Calculated properties

PBEsol predicts that Cd2HgSeTe2 (P3m1) has an E_form of -0.33 eV/atom. PBEsol predicts that post-perovskite MgGeO3 (Cmcm) has an E_form of -2.15 eV/atom. Measurements on MgGeO3 (phase not stated) find a formation enthalpy of -1208.3 kJ/mol (298 K). SevenNet-0 (machine-learned potential) predicts that LaNiCuAl2 (P4/nmm) has an E_form of -0.53 eV/atom. r2SCAN+rVV10 gives ScCu4P2 (R-3m) an E_form of -0.51 eV/atom. PBEsol predicts that Mo2Sb3 (C2/m) has an E_form of -0.03 eV/atom. MACE-MPA-0 (machine-learned potential) predicts that hexagonal perovskite Ba5Ta4O15 has an E_form of -3.17 eV/atom. PET-OMAD-S (machine-learned potential) predicts that Hf5ScAu8 (Amm2) has an E_form of -0.60 eV/atom. SevenNet-l3i5 (machine-learned potential) predicts that Zr4NiP (P4/mcc) has an E_form of -0.64 eV/atom. PBEsol gives NbVO4 (Cmcm) (remark: doubtful: two programs disagree under PBEsol) an E_form of -2.42 eV/atom. PBEsol gives ScAgTe2O8 (Cmmm) an E_form of -1.40 eV/atom. PET-OMat-S (machine-learned potential) gives V4W3Mn (P4/mmm) an E_form of -0.10 eV/atom. r2SCAN predicts that NbCo2 (P63/mmc) (remark: doubtful: it includes the strain energy of another functional's geometry) has an E_form of -0.05 eV/atom. In the lab, NbCo2 (Fd-3m) shows a formation enthalpy of -13.7 kcal/mol (298 K). MACE-MPA-0 (machine-learned potential) predicts that Mg4Pd5Bi (P4/mmm) has an E_form of -0.63 eV/atom. PBEsol predicts that BiSb7O14 (P1) has an E_form of -1.42 eV/atom. PET-MAD-S 1.6 (machine-learned potential) gives SrCaIr2In8 (Pmm2) an E_form of -0.48 eV/atom. HSE06 predicts that In2PAs (Pmn2_1) has an E_form of -0.34 eV/atom. r2SCAN predicts that CuAg3Cd2Ge2S4Se4 (C2) has an E_form of -0.41 eV/atom. PBEsol gives NiSnSb (R-3m) an E_form of -0.15 eV/atom. LDA predicts that FeCo4Ni7 (P-1) (remark: doubtful: it includes the strain energy of another functional's geometry) has an E_form of 0.02 eV/atom. LDA predicts that CoSe (R-3m) (remark: doubtful: it includes the strain energy of another functional's geometry) has an E_form of -0.26 eV/atom. In the lab, CoSe (P63/mmc) shows a formation enthalpy of -14.6 kcal/mol (298 K). PBEsol gives ScTaRuFe (F-43m) an E_form of -0.40 eV/atom. PET-OMat-S (machine-learned potential) predicts that Pb2Cd2Sn4Te7S (Cm) has an E_form of -0.33 eV/atom. PET-OMat-S (machine-learned potential) gives LaRhSi2 (P2_1/m) an E_form of -0.94 eV/atom. PET-MAD-S 1.6 (machine-learned potential) gives InGaAl8As4Sb6 (Pm) an E_form of -0.35 eV/atom.